Calculated properties

* HfTiMnNi (No. 99): MACE-MPA-0 (machine-learned potential) elastic constant C44 53.95 GPa, Poisson's ratio (Hill average) 0.320, longitudinal speed of sound in a polycrystal 4.835 km/s, transverse speed of sound in a polycrystal 2.490 km/s, elastic Debye temperature 340.3 K
* Rb3BiF6 (No. 146): SevenNet-l3i5 (machine-learned potential) elastic constant C44 11.12 GPa, Poisson's ratio (Hill average) 0.318, longitudinal speed of sound in a polycrystal 3.033 km/s, transverse speed of sound in a polycrystal 1.568 km/s, elastic Debye temperature 183.7 K
* HfAuAl (No. 216): LDA elastic constant C44 77.58 GPa, Poisson's ratio (Hill average) 0.302, longitudinal speed of sound in a polycrystal 4.521 km/s, transverse speed of sound in a polycrystal 2.410 km/s, elastic Debye temperature 297.2 K
* NbRh2Pd (No. 123): PET-OMAD-S (machine-learned potential) elastic constant C44 147.3 GPa, Poisson's ratio (Hill average) 0.278, longitudinal speed of sound in a polycrystal 5.941 km/s, transverse speed of sound in a polycrystal 3.293 km/s, elastic Debye temperature 448.5 K
* ZrW2Mo2C5 (P3m1): MACE-MPA-0 (machine-learned potential) elastic constant C44 104.4 GPa, Poisson's ratio (Hill average) 0.323, longitudinal speed of sound in a polycrystal 7.156 km/s, transverse speed of sound in a polycrystal 3.656 km/s, elastic Debye temperature 551.1 K
* In3Ga4As7 (R3m): PBEsol elastic constant C44 29.80 GPa, Poisson's ratio (Hill average) 0.271, Vickers hardness (empirical estimate) 5.006 GPa, longitudinal speed of sound in a polycrystal 4.406 km/s, transverse speed of sound in a polycrystal 2.468 km/s, elastic Debye temperature 279.6 K
* ZrInSeS (No. 160): MACE-MPA-0 (machine-learned potential) elastic constant C44 3.73 GPa, Poisson's ratio (Hill average) 0.301, longitudinal speed of sound in a polycrystal 2.788 km/s, transverse speed of sound in a polycrystal 1.487 km/s, elastic Debye temperature 170.4 K
* Sc2O2S (P-3m1): PET-OMat-S+D3(BJ) (machine-learned potential) elastic constant C44 91.49 GPa, Poisson's ratio (Hill average) 0.276, longitudinal speed of sound in a polycrystal 7.966 km/s, transverse speed of sound in a polycrystal 4.431 km/s, elastic Debye temperature 618.3 K